| compound | space group | case | method | remark | result |
|---|---|---|---|---|---|
| the gas-phase oxidative addition Rh(C2H4)(acac) + CH3OH → RhH(C2H4)(CH3O)(acac) | - | acac: acetylacetonate | transition-state theory with Eckart tunneling on PW6B95-D3(BJ)//ωB97X-D3(BJ) | the same calculation in ωB97M-V missed its lab check on rates; may be far slower at low pressure | log10 rate constant (cm3 molecule-1 s-1, 100 °C, high-P limit) -16.9; log10 rate constant (cm3 molecule-1 s-1, 200 °C, high-P limit) -16.5; log10 rate constant (cm3 molecule-1 s-1, 300 °C, high-P limit) -16.1; log10 rate constant (cm3 molecule-1 s-1, 400 °C, high-P limit) -15.9 |
| surface reaction Ir(acac)(CO)₂* -> Ir(CO)₂* + acac* on the (211) surface of Ir precovered with 7.7 CO per nm² | - | 1.82 nm² cell, acac: acetylacetonate | harmonic transition-state theory on rev-vdW-DF2 | this method missed its lab check on clean surfaces' barriers; may be too fast, as any rise to the separated fragments isn't counted | log10 of the unblocked reaction probability per gas-surface encounter at 300 °C (no blocking by the layer) 0.0 |
| polar orthorhombic (Pca21) HfO2 with Al on 6.25% of the cation sites and Ta on 6.25% of the cation sites | - | (001) film at 0% biaxial strain, one quasi-random Hf28Al2Ta2O64 cell, uniform polarization reversal through the tetragonal structure | r2SCAN+rVV10 | this method missed its lab check; the tetragonal structure is distorted; real films switch at far lower fields | forward-switching intrinsic Ec, from the steepest gradient of the energy–polarization path 11.9 MV/cm; intrinsic coercive field from the maximum slope of the switching path, backward 15.1 MV/cm |
| C | No. 227 | Ag_C defect, spin-polarized, total moment 2 μB at charge state +1 and 3 μB at charge state 0 | DD-r2SCAN | the spin is unsure; such values missed their lab check | reorganization energy in charge state +1, from the optimized geometry of charge state 0 0.16 eV; HR factor, q = +1, starting at the q = 0 geometry 4.5; ħΩ (charge +1, +1/0 configuration coordinate) 37 meV; reorganization energy in charge state 0, from the optimized geometry of charge state +1 0.15 eV; HR factor, q = 0, starting at the q = +1 geometry 4.4; ħΩ (charge 0, +1/0 configuration coordinate) 34 meV |
| interstitial hydrogen near the GeO₂/Ge(110) heterointerface | - | on the a-GeO₂ side, 0.9 Å from interface 2, bonds to O: 1 at charge +1, 1 at charge -1 | HSE06 hybrid DFT | one site in one model | integrated spin density in charge state +1 0.00 μB; nearest-neighbor distance of the H atom, to O, charge state +1 0.998 Å; IAO atomic charge of H for the defect in charge state +1 0.39 e |
| adsorbed NiCl on the Ni-terminated δ-phase Ni₂Si(100) slab (lattice parameters b < a < c) with a preadsorbed H coverage of 11.5 nm⁻² | - | simulation cell of 1.05 nm² in the surface plane | RPBE//rev-vdW-DF2 | the same calculation in rev-vdW-DF2 missed its lab check on clean surfaces | formation energy referenced to solid Ni and gas-phase HCl and H₂ -0.61 eV; coverage-induced change in adsorption energy from the clean surface (positive if weaker) 0.41 eV |
| C-doped GaSb (F-43m, 2.7×10²⁰ cm⁻³, 1.56% of Sb sites substituted) | - | ordered neutral dopants, r2SCAN+rVV10 lattice parameters of the pristine host, spin-orbit coupling neglected | r2SCAN meta-GGA | not checked against measurements | band velocity at the Fermi surface normalized to the undoped band's (corrected for the dopant array's band folding) 0.98; unfolded spectral weight at the Fermi level 97 %; C character of the band at the Fermi surface 0.5 %; pre-doping band weight on the replaced atom at EF 1.2 % |
| Q³ α-cristobalite SiO₂(101) surface (4.9 SiOH nm⁻²) | - | band of the antisymmetric Si-C stretch of CH3 bonded to Si (mixed with the rock of CH3 bonded to Si; one mode per cell) at the reacting site before the step O-SiMe3* + ZnEt2 → O-ZnEt* + SiMe3Et (earlier: SiMe3(NMe2) binds at O-H and loses NMe2 as HNMe2), lateral cell size 1.6 nm² | DFT (PBEsol) | not checked against measurements; less sure, as it couples to atoms that were held; rough, from few k-points | IR band intensity per simulation cell (sum over both field directions parallel to the surface) 5.9 km/mol |
| polar orthorhombic (Pca21) Hf0.5Zr0.5O2 with Sr on 6.25% of the cation sites and W on 6.25% of the cation sites | - | stress-free, one quasi-random Hf14Zr14Sr2W2O64 cell, uniform polarization reversal with oxygen crossing the cation planes, through Pbcm | DFT-LDA | the same calculation in r2SCAN+rVV10 missed its lab check; real films switch at far lower fields | forward-switching intrinsic Ec, from the steepest gradient of the energy–polarization path 16.7 MV/cm; intrinsic coercive field from the maximum slope of the switching path, backward 16.7 MV/cm |
| β-Si₃N₄(0001) with NH₂ and NH coverages of 6.0 and 6.0 nm⁻² | - | etch step (*N)TiF3 + HCl(g) → *NH + TiClF3(g) (HCl breaking the last Ti-N back bond; once the site has reacted with 2 HF; Ti in place of the reacting Si atom; the site also has a dative bond to *NH; the site also has a dative bond to *NH2), periodic slab with a lateral area of 1.50 nm² | HSE06-D3(BJ)//r2SCAN+rVV10 | the reference surface relaxed to a lower form | bottom of the slab's unoccupied states relative to vacuum at the end of the step, with any evolved gas removed -0.73 eV |
| reaction TiCp2(NH)* + H* → TiCp(NH)* + CpH* on N/Ti-terminated TiN(100) | - | - | optB88-vdW//rev-vdW-DF2 | the same calculation in rev-vdW-DF2 missed its lab check; only an estimate, as no saddle converged | activation energy relative to the separately adsorbed reactants 0.72 eV |
| amorphous indium zinc oxide with an atomic In:Zn ratio of 5:1 | - | In atom (bonded to 6 O at 2.09 to 2.34 Å), quenched sample no. 5, free of defects | HSE06 on r2SCAN geometries | such values missed their lab check, which had only other elements; a learned potential made the glass | ¹¹⁵In quadrupolar coupling constant C_Q -152 MHz |
| H transfer from adsorbed CH₃CH(CH₃)NCCH₂ to the Ni/Si-terminated NiSi(010) surface (unit cell with b < a < c) to give CH₃C(CH₃)NCCH₂* and H* | - | - | RPBE//rev-vdW-DF2 | - | ETS − EIS, with the adsorbed reactant as initial state 1.09 eV; apparent activation energy relative to the gas-phase reactant -0.38 eV |
| c-BN | - | Cr_B defect, charge -1, spin 2, about Cs symmetry, nucleus: B with 4 N at 1.51 to 1.58 Å, 2.61 Å from the atom with the most spin, mean of 2 alike | r2SCAN on HSE06 geometries | in a test radical the isotropic part was over 25% off the all-electron value | isotropic hyperfine parameter a for ¹¹B 4.96 MHz; b(¹¹B) (A∥ = a + 2b) 1.10 MHz |
| gas-phase ligand exchange between Ir(acac)(CO)₂ and AlH(CH₃)₂ yielding IrH(CO)₂ and Al(acac)(CH₃)₂ | - | acac: acetylacetonate | r2SCAN-D4//ωB97X-D3(BJ) | not checked against measurements; a lower saddle may exist | enthalpy of the singlet transition state for step 1 of 2 relative to the separated reactants at 298 K -59.8 kJ/mol |
| CH₂NCH₂(ads) → CH₂NCH(ads) + H(ads) on Al/Cu-terminated η2-CuAl(001) in the b < c < a axis setting | - | - | r2SCAN+rVV10//rev-vdW-DF2 | not checked against measurements | ΔE of reaction with adsorbates at infinite separation 0.57 eV |
| SrF₂ | No. 225 | CaF2-type, under pure shear stress on (001) along [110] | DFT (PBEsol) | the same calculation in r2SCAN missed its lab check; in r2SCAN an instability sets in before the peak | ideal shear strength τ_max (first peak of true stress vs. strain) 5.86 GPa |
| Si2CN4 | Aea2 | S on N's site, on the 8b site with 1 C neighbours at a mean 1.21 Å | r2SCAN with HSE06 band edges | the host's gap may be too narrow; this method missed its lab check | transition level ε(−1/0) measured from the VBM 3.26 eV; transition level ε(−1/0) measured down from the CBM 2.51 eV |
| α-quartz GeO₂ | No. 152 | Al_Ge–F_O, energetically preferred configuration in each charge state | HSE06 hybrid DFT | not checked against measurements | relaxation volume of the defect with charge +1, electron chemical potential at the VBM 1.7 Å^3; relaxation volume at charge +1, Fermi level at the bottom of the conduction band 10.7 Å^3 |
| the reaction Ru(acac)2(CO)2(g) → Ru(s) + 3 C2H4(g) + 6 CO(g) + H2(g) | - | acac: acetylacetonate | CCSD(T) with measured sublimation enthalpies | - | 298 K reaction enthalpy 5.90 eV |
| aqueous-phase reaction of F⁻ with SiH(SiH₃)₂-SiH₃ (Si cluster model) that breaks the Si-Si bond | - | 4 additional explicit waters, etchant concentration 1 mol/L, associative mechanism, alternative to the lowest-energy path located | ωB97M-V/C-PCM//B3LYP-D4 | this method missed its lab check | ΔG‡ at 25 °C (maximum rise in G from the reactants or any prior minimum) 105.1 kJ/mol |
| amorphous indium gallium oxide with an atomic In:Ga ratio of 1:2 | - | O atom (bonded to 2 In and 2 Ga; 2.92 Å from the defect) at interstitial H (charge -1; as H on metal; nearest metals Ga at 1.6 Å, In at 2.5 Å, Ga at 2.7 Å, Ga at 2.8 Å and In at 3.5 Å) | r2SCAN meta-GGA | not checked against measurements; a learned potential made the glass; usually not the lowest form at this charge; includes a lasting rearrangement of the glass; without the cell's charged background, about 0.2 eV higher per unit of positive charge; with the core hole its sign may differ | initial-state oxygen 1s core-electron binding energy minus its mean value in the film without defects -0.06 eV; O 1s binding energy shift without final-state effects, relative to the same atom in the absence of the defect -0.19 eV |
| LaF₃(0001) | - | ligand transfer F* + B(OCH3)3 → OCH3* + BF(OCH3)2, which hands OCH3 to a top La atom (originally bonded to 9 F), lateral cell area of 1.33 nm² | rev-vdW-DF2//r2SCAN+rVV10 | not checked against measurements | binding energy of the reactant on the surface before reaction (negative if bound) -0.96 eV; reaction energy with products still adsorbed, relative to the separated reactants -0.57 eV |
| Cu | No. 225 | ordered alloy formed by replacing 1 out of every 16 Cu atoms with Hf, Cu₁₅Hf, no net charge, symmetry Im-3m, stretched along [110], other stresses zero | r2SCAN meta-GGA | - | elastic strain energy per atom under a tensile strain of 6% 11.0 meV per atom; elastic strain energy per atom under a tensile strain of 6.8% 13.0 meV per atom; elastic strain energy per atom under a tensile strain of 7.5% 15.0 meV per atom |
| gaseous PFBr2 | - | name: dibromofluorophosphine | binary-encounter-Bethe (BEB) theory on G0W0 levels//ωB97X-D3(BJ) | not checked against measurements | total cross section for ionization by electron impact at 12 eV 0.491 Å²; total cross section for ionization by electron impact at 15 eV 2.30 Å²; total cross section for ionization by electron impact at 20 eV 5.17 Å²; total cross section for ionization by electron impact at 30 eV 9.01 Å²; total cross section for ionization by electron impact at 50 eV 11.9 Å²; total cross section for ionization by electron impact at 70 eV 12.3 Å² |
| reaction (CH3)2NNH2* → N(CH3)2* + NH2* on Rh(111) precovered with 2.5 Me-amd per nm² | - | 1.57 nm² cell, Me-amd: N,N'-dimethylacetamidinate | harmonic transition-state theory on r2SCAN+rVV10//rev-vdW-DF2 | the same calculation in rev-vdW-DF2 missed its lab check on clean surfaces' barriers; any barrier to entering the layer is left out; the slab's lower magnetic state isn't used; may be too fast, as any rise to the separated fragments isn't counted | log10 of the unblocked reaction probability per gas-surface encounter at 300 °C (no blocking by the layer) 0.0 |
| 3C-SiC | - | Fe_Si defect, spin-polarized, total moment 3 μB at charge state +1 and 4 μB at charge state 0 | DD-r2SCAN | from an extrapolated curve; such barriers missed their lab check, and real ones can be far lower | classical activation energy for electron capture at charge +1, from the CC diagram 2.00 eV; classical hole-capture energy barrier from the crossing of the configuration-coordinate curves, initial charge 0 0.21 eV |
| amorphous indium zinc oxide with an atomic In:Zn ratio of 1:2 | - | In atom (bonded to 6 O; 3.94 Å from the defect) at interstitial H (charge -1; as a hydroxyl; nearest metals Zn at 2.4 Å, Zn at 2.4 Å, In at 2.6 Å, In at 2.7 Å and Zn at 2.7 Å) | HSE06 on r2SCAN geometries | such values missed their lab check, which had only other elements; a learned potential made the glass; it may ionize in a larger cell; metals trap two of the electrons, and in HSE06 such forms are almost never as stable as charge +1; includes a lasting rearrangement of the glass | ¹¹⁵In quadrupolar coupling constant C_Q 177 MHz |
| SiH₃Cl* → SiH₃* + Cl* on Si-terminated PtSi(011) (b < a < c) with 15.8 Si nm⁻² preadsorbed | - | simulation cell of 1.58 nm² in the surface plane | RPBE//rev-vdW-DF2 | the search may have missed a lower arrangement of the layer; it binds differently on the clean surface | transition-state destabilization relative to the clean surface, both energies referenced to the gas (positive = less stable) -0.19 eV |
| Hf(CH₃)₂* + H* -> Hf(CH₃)* + CH₄* on Hf/N-terminated HfN (100) | - | - | harmonic transition-state theory on optB88-vdW//rev-vdW-DF2 | the same calculation in rev-vdW-DF2 missed its lab check on barriers; only an estimate, as no saddle converged | log10 of the forward rate constant in s⁻¹ at 200 °C, per site at unit coverages -1.1; log10 of the forward rate constant in s⁻¹ at 300 °C, per site at unit coverages 1.7; log10 of the forward rate constant in s⁻¹ at 400 °C, per site at unit coverages 3.6; log10 of the reverse rate constant in s⁻¹ at 300 °C, per site at unit coverages 11.9 |
| reaction Ni(tmeda)Cl* + AlH3Cl* → NiH(tmeda)Cl* + AlH2Cl* on Al-terminated NiAl(100) | - | tmeda: tetramethylethylenediamine | r2SCAN+rVV10//rev-vdW-DF2 | the same calculation in rev-vdW-DF2 missed its lab check | activation energy relative to the separately adsorbed reactants 0.03 eV |
| amorphous In-Ga oxide (In:Ga = 1:5) | - | Ga atom (bonded to 5 O at 1.82 to 2.15 Å), defect-free, quenched sample 4 | r2SCAN meta-GGA | such values missed their lab check; a learned potential made the glass | NQCC C_Q for Ga-71 -25.5 MHz; η (EFG) 0.62 |